Computed values

r²SCAN run on cubic CoSi2 (space group Fm-3m), added Sn atom, having taken the site of one Si, which it pushed off (remark: not checked against measurements; a lower pair with a displaced host atom isn't counted) finished: formation energy relative to the most stable Sn site in the extreme Co-rich limit, where a native defect has zero formation energy = 1.76 eV, formation energy relative to the most stable Sn site in the extreme Si-rich limit, where a native defect has zero formation energy = 1.29 eV, E_f − E_f,min for Sn sites at mid-range chemical potentials = 1.52 eV